{"formula": "LaMg2N4V", "sg": "Pmn21", "case": "evaluated at temperature T = 300 K", "xc": "r2SCAN", "third-order force as a percentage of the second-order force for classical thermal displacements": 15, "percent of heat-carrying phonon scattering due to four-phonon processes": 4, "coherences' conductivity κC as a percentage of total lattice thermal conductivity": 4}
{"formula": "CoMg2O8V2", "sg": "Cmce", "case": "evaluated at temperature T = 300 K", "xc": "r2SCAN+U", "third-order force as a percentage of the second-order force for classical thermal displacements": 15, "percent of heat-carrying phonon scattering due to four-phonon processes": 4, "coherences' conductivity κC as a percentage of total lattice thermal conductivity": 7}
{"formula": "CdSnSbP", "sg": "Cc", "case": "at 600 K", "xc": "r2SCAN+rVV10", "third-order force as a percentage of the second-order force for classical thermal displacements": 26, "percent of heat-carrying phonon scattering due to four-phonon processes": 24, "coherences' conductivity κC as a percentage of total lattice thermal conductivity": 3}
{"formula": "Ga3Ge2O14Sr3Ta", "sg": "P321", "case": "evaluated at temperature T = 300 K", "xc": "r2SCAN", "third-order force as a percentage of the second-order force for classical thermal displacements": 16, "percent of heat-carrying phonon scattering due to four-phonon processes": 16, "coherences' conductivity κC as a percentage of total lattice thermal conductivity": 27}
{"formula": "BaZr(BO3)2", "sg": "R-3c", "case": "at 300 K", "xc": "r2SCAN", "third-order force as a percentage of the second-order force for classical thermal displacements": 14, "percent of heat-carrying phonon scattering due to four-phonon processes": 27, "coherences' conductivity κC as a percentage of total lattice thermal conductivity": 22}
{"formula": "CuGd3S7Sn", "sg": "P63", "case": "evaluated at temperature T = 600 K", "xc": "r2SCAN", "third-order force as a percentage of the second-order force for classical thermal displacements": 26, "percent of heat-carrying phonon scattering due to four-phonon processes": 13, "coherences' conductivity κC as a percentage of total lattice thermal conductivity": 31}
{"formula": "BiRuO4", "sg": "Pc", "case": "at 300 K", "xc": "r2SCAN", "third-order force as a percentage of the second-order force for classical thermal displacements": 15, "percent of heat-carrying phonon scattering due to four-phonon processes": 7, "coherences' conductivity κC as a percentage of total lattice thermal conductivity": 16}
{"formula": "HfO5Te", "sg": "C2/c", "case": "evaluated at temperature T = 300 K", "xc": "r2SCAN", "third-order force as a percentage of the second-order force for classical thermal displacements": 12, "percent of heat-carrying phonon scattering due to four-phonon processes": 6, "coherences' conductivity κC as a percentage of total lattice thermal conductivity": 4}
{"formula": "Zn2Sn2Sb3As", "sg": "C2", "case": "at 600 K", "xc": "r2SCAN+rVV10", "third-order force as a percentage of the second-order force for classical thermal displacements": 27, "percent of heat-carrying phonon scattering due to four-phonon processes": 21, "coherences' conductivity κC as a percentage of total lattice thermal conductivity": 3}
{"formula": "Sr3CdIrO6", "sg": "R-3c", "case": "at 600 K", "xc": "r2SCAN", "third-order force as a percentage of the second-order force for classical thermal displacements": 22, "percent of heat-carrying phonon scattering due to four-phonon processes": 9, "coherences' conductivity κC as a percentage of total lattice thermal conductivity": 23}
{"formula": "Tb3FeAlS7", "sg": "P63", "case": "at 300 K", "xc": "r2SCAN", "third-order force as a percentage of the second-order force for classical thermal displacements": 18, "percent of heat-carrying phonon scattering due to four-phonon processes": 23, "coherences' conductivity κC as a percentage of total lattice thermal conductivity": 41}
{"formula": "Bi2MnNiO6", "sg": "C2/c", "case": "evaluated at temperature T = 600 K", "xc": "r2SCAN+U", "third-order force as a percentage of the second-order force for classical thermal displacements": 21, "percent of heat-carrying phonon scattering due to four-phonon processes": 22, "coherences' conductivity κC as a percentage of total lattice thermal conductivity": 43}
{"formula": "Hf2La2O5Se2", "sg": "I4/mmm", "case": "evaluated at temperature T = 600 K", "xc": "r2SCAN", "third-order force as a percentage of the second-order force for classical thermal displacements": 22, "percent of heat-carrying phonon scattering due to four-phonon processes": 12, "coherences' conductivity κC as a percentage of total lattice thermal conductivity": 8}
{"formula": "KHoW2O8", "sg": "C2/c", "case": "at 600 K", "xc": "r2SCAN", "third-order force as a percentage of the second-order force for classical thermal displacements": 20, "percent of heat-carrying phonon scattering due to four-phonon processes": 18, "coherences' conductivity κC as a percentage of total lattice thermal conductivity": 32}
{"formula": "MnP-type PtGe", "sg": "Pnma", "case": "at 300 K", "xc": "r2SCAN", "third-order force as a percentage of the second-order force for classical thermal displacements": 20, "percent of heat-carrying phonon scattering due to four-phonon processes": 12, "coherences' conductivity κC as a percentage of total lattice thermal conductivity": 4}
{"formula": "AlGa3Sb4", "sg": "P-43m", "case": "evaluated at temperature T = 300 K", "xc": "r2SCAN+rVV10", "third-order force as a percentage of the second-order force for classical thermal displacements": 17, "percent of heat-carrying phonon scattering due to four-phonon processes": 22, "coherences' conductivity κC as a percentage of total lattice thermal conductivity": 0.00}
{"formula": "ZnAlBS4", "sg": "I-4", "case": "at 300 K", "xc": "r2SCAN", "third-order force as a percentage of the second-order force for classical thermal displacements": 15, "percent of heat-carrying phonon scattering due to four-phonon processes": 5, "coherences' conductivity κC as a percentage of total lattice thermal conductivity": 1}
{"formula": "As2Mo2O12Sr", "sg": "P21/c", "case": "evaluated at temperature T = 300 K", "xc": "r2SCAN", "third-order force as a percentage of the second-order force for classical thermal displacements": 14, "percent of heat-carrying phonon scattering due to four-phonon processes": 14, "coherences' conductivity κC as a percentage of total lattice thermal conductivity": 26}
{"formula": "LiMnO(AsO4)", "sg": "P-1", "case": "at 600 K", "xc": "r2SCAN+U", "third-order force as a percentage of the second-order force for classical thermal displacements": 22, "percent of heat-carrying phonon scattering due to four-phonon processes": 19, "coherences' conductivity κC as a percentage of total lattice thermal conductivity": 24}
{"formula": "wurtzite-derived N2SiZn", "case": "evaluated at temperature T = 600 K", "xc": "r2SCAN", "third-order force as a percentage of the second-order force for classical thermal displacements": 17, "percent of heat-carrying phonon scattering due to four-phonon processes": 7, "coherences' conductivity κC as a percentage of total lattice thermal conductivity": 2}
{"formula": "EuSnSbO6", "sg": "P312", "case": "at 300 K", "xc": "r2SCAN", "third-order force as a percentage of the second-order force for classical thermal displacements": 14, "percent of heat-carrying phonon scattering due to four-phonon processes": 3, "coherences' conductivity κC as a percentage of total lattice thermal conductivity": 2}
{"formula": "Al2BiLaO6", "sg": "Imm2", "case": "evaluated at temperature T = 600 K", "xc": "r2SCAN", "third-order force as a percentage of the second-order force for classical thermal displacements": 18, "percent of heat-carrying phonon scattering due to four-phonon processes": 19, "coherences' conductivity κC as a percentage of total lattice thermal conductivity": 37}
{"formula": "Al5CuS8 thiospinel", "case": "evaluated at temperature T = 600 K", "xc": "r2SCAN", "third-order force as a percentage of the second-order force for classical thermal displacements": 23, "percent of heat-carrying phonon scattering due to four-phonon processes": 11, "coherences' conductivity κC as a percentage of total lattice thermal conductivity": 14}
{"formula": "AgCuInGaTe4", "sg": "I-4", "case": "at 300 K", "xc": "r2SCAN+rVV10", "third-order force as a percentage of the second-order force for classical thermal displacements": 22, "percent of heat-carrying phonon scattering due to four-phonon processes": 21, "coherences' conductivity κC as a percentage of total lattice thermal conductivity": 2}
{"formula": "rock-salt MnO", "sg": "Fm-3m", "case": "evaluated at temperature T = 300 K", "xc": "r2SCAN+U", "third-order force as a percentage of the second-order force for classical thermal displacements": 18, "percent of heat-carrying phonon scattering due to four-phonon processes": 18, "coherences' conductivity κC as a percentage of total lattice thermal conductivity": 2}
{"formula": "GdBi2O4Cl", "sg": "P4/mmm", "case": "at 600 K", "xc": "r2SCAN", "third-order force as a percentage of the second-order force for classical thermal displacements": 21, "percent of heat-carrying phonon scattering due to four-phonon processes": 15, "coherences' conductivity κC as a percentage of total lattice thermal conductivity": 11}
{"formula": "F6FeGa", "sg": "R-3", "case": "evaluated at temperature T = 300 K", "xc": "r2SCAN+U", "third-order force as a percentage of the second-order force for classical thermal displacements": 19, "percent of heat-carrying phonon scattering due to four-phonon processes": 9, "coherences' conductivity κC as a percentage of total lattice thermal conductivity": 5}
{"formula": "titanite (CaO5SiTi)", "sg": "C2/c", "case": "evaluated at temperature T = 300 K", "xc": "r2SCAN", "third-order force as a percentage of the second-order force for classical thermal displacements": 13, "percent of heat-carrying phonon scattering due to four-phonon processes": 14, "coherences' conductivity κC as a percentage of total lattice thermal conductivity": 24}
{"formula": "GaN5Sr6", "sg": "P63/mcm", "case": "evaluated at temperature T = 600 K", "xc": "r2SCAN", "third-order force as a percentage of the second-order force for classical thermal displacements": 26, "percent of heat-carrying phonon scattering due to four-phonon processes": 15, "coherences' conductivity κC as a percentage of total lattice thermal conductivity": 24}
{"formula": "Ba2Cu2O10PtSrY2", "sg": "C2/m", "case": "evaluated at temperature T = 600 K", "xc": "r2SCAN", "third-order force as a percentage of the second-order force for classical thermal displacements": 22, "percent of heat-carrying phonon scattering due to four-phonon processes": 13, "coherences' conductivity κC as a percentage of total lattice thermal conductivity": 26}
{"formula": "NASICON-type CsHf2O12P3", "case": "evaluated at temperature T = 300 K", "xc": "r2SCAN", "third-order force as a percentage of the second-order force for classical thermal displacements": 13, "percent of heat-carrying phonon scattering due to four-phonon processes": 20, "coherences' conductivity κC as a percentage of total lattice thermal conductivity": 18}
{"formula": "CrO3V", "sg": "R3c", "case": "evaluated at temperature T = 300 K", "xc": "r2SCAN+U", "third-order force as a percentage of the second-order force for classical thermal displacements": 14, "percent of heat-carrying phonon scattering due to four-phonon processes": 2, "coherences' conductivity κC as a percentage of total lattice thermal conductivity": 1}